Formula  Symmetry  System  Method  N(E) within ~0.2 eV of E$_{F}$ [states/eV per atom]
orthorhombic ZrSc$_{2}$O  Cmmm  (100) facet, 9.5 Å film  MVS  0.848